tetragonal Ba2Sc2O5 (P4/mmm, tetragonal) (at 20 GPa) was studied in PBEsol, where its cell volume per atom equals 13.4 Å³/atom. tetragonal Ag2Li2TiS4 (I-42m, tetragonal) (-1% [001] uniaxial strain) was studied in HSE06, where its cell volume per atom equals 21.2 Å³/atom. rhombohedral LaY2B6 (R-3m, rhombohedral) ((0001) in-plane biaxial strain of +3%) was studied in MS2, where its mean density of states in a window of roughly ±0.2 eV centred on EF equals 0.393 states/eV per atom. orthorhombic In2GaAlN4 (Amm2, orthorhombic) was studied in HSE06, where its cell volume per atom equals 13.0 Å³/atom.